Simulation summary

At the r²SCAN level, Pb incorporated on the Ta sublattice (Pb_Ta) in trirutile Ta2VO6 (on 1 of 8 sublattice sites) (remark: not the ground state) shows an a of 4.772 angstrom, a c of 9.332 angstrom, an average of the 6 shortest interatomic distances from the doping site of 2.340 angstrom and a change in cell volume per atom of 2.006 %.
According to r²SCAN, As incorporated on the Sb sublattice (As_Sb) (4-fold site) in Ru9Zn7Sb8 (Fm-3m) (on 1 of 8 sublattice sites) has a DOS within ~0.4 eV of E_F of 0.568 states/eV per atom.
According to HSE06, InAlPSb(11-20) surface (R3m) (thickness t = 4.2 Å) (remark: doubtful: it includes the strain energy of another functional's geometry) has a surface energy of 0.3 J/m2.
According to r²SCAN, Bi incorporated on the Ge sublattice (Bi_Ge) (site 2 of 3) in IrGe4 (P3121) (on 1 of 24 sublattice sites) has a DOS within ~0.4 eV of E_F of 0.189 states/eV per atom.
According to SevenNet-0 (machine-learned potential), N incorporated on the O sublattice (N_O) (site 2 of 3) in BaSn2O3 (Pca21) (on 1 of 12 sublattice sites) has a substitution energy of 3.6 eV.
At the optB88-vdW level, Zr incorporated on the Ti sublattice (Zr_Ti) in 1T-TiS2 (P-3m1) (on 1 of 9 sublattice sites) (remark: doubtful: it includes the strain energy of another functional's geometry) shows a substitution energy of -0.5 eV.
At the rev-vdW-DF2 level, a two-dimensional (2D) nanosheet of HfVS2Te2 (P2/m) (1-layer) shows a DOS within ~0.2 eV of E_F of 0.634 states/eV per atom, a spin polarization near E_F of 63.73 % and a maximum local spin moment of 1.218 μ_B.
According to HISS+SOC, the (10-10) surface of Ba3Se2Po (P-3m1) (4.1 Å film) has an ionization potential of 4.1 eV.
According to GGA-PBEsol, SrRuGa (P4/nmm) has a minimum optical phonon frequency ω_min at the Γ point (imaginary modes negative) of 89.68 cm^-1.
At the PET-MAD-S 1.6 (machine-learned potential) level, the (11-20) surface of LaAlSi2 (P-3m1) (8.3 Å film) shows a surface energy of 1.0 J/m2.
According to r²SCAN, Fe6Ge2P(10-10) surface (P-62m) (thickness t = 21.8 Å) has a DOS within ~0.2 eV of E_F of 0.497 states/eV per atom, a spin polarization near E_F of -35.38 % and a maximum local spin moment of 2.883 μ_B.
At the r²SCAN level, Ba3Pd2Ga2(100) surface (Immm) (thickness t = 4.3 Å) shows a DOS within ~0.2 eV of E_F of 0.708 states/eV per atom.
At the SevenNet-0 (machine-learned potential) level, Pt incorporated on the Al sublattice (Pt_Al) in beta1-Cu3Al (on 1 of 8 sublattice sites) shows a substitution energy of 0.5 eV.
According to GGA-PBEsol, La2Ag2SiSn(11-20) surface (P3m1) (thickness t = 7.0 Å) has a work function Φ of 3.8 eV.
At the GGA-PBEsol level, a neutral missing C atom (v_C) (next to 1 Mo, 2 Nb and 3 Ta) in Ta4NbMo2C7 (Cm) (periodic cell with 42 atoms) shows a DOS within ~0.4 eV of E_F of 0.403 states/eV per atom.
According to HSE06, Pb incorporated on the In sublattice (Pb_In) (site 3 of 3) in In6AlPSb6 (P1) (on 1 of 12 sublattice sites) (remark: doubtful) has a total spin moment per cell of 0.000 μ_B and a maximum local spin moment of 0.000 μ_B.
At the r²SCAN level, ZrNiCuAl (P-6m2) shows a ΔE_f of -0.5 eV per atom.
At the HISS level, Ru2PtAg (Cm) shows a DOS within ~0.4 eV of E_F of 0.615 states/eV per atom.
At the r²SCAN level, chalcostibite CuSbS2 (Pnma) shows an electron effective mass of 0.37 m₀.
According to r²SCAN+D4, a two-dimensional (2D) nanosheet of In3Ga3STe5 (Cm) (2L) has a theoretical electronic band gap of 1.3 eV.
According to optB86b-vdW, a (001) slab of Na2TiO3 (around 8 Å in thickness) has an ionization potential of 5.2 eV.
At the PBEsol+SOC level, CrMnRuSb (F-43m) (remark: doubtful) shows a magnetic moment of 0.5 Bohr magnetons per atom.
According to GGA-PBEsol, Bi incorporated on the S sublattice (Bi_S) in Na2HSI (P-1) (on 1 of 6 sublattice sites) (remark: doubtful: it relaxed to a cell whose proportions differ from the given one's by over 8%) has a total spin moment per cell of 0.321 μ_B and a maximum local spin moment of 0.034 μ_B.
At the GGA-PBEsol level, Mg2Ge2PSb2As (C2) shows a ΔE_f of -0.1 eV per atom.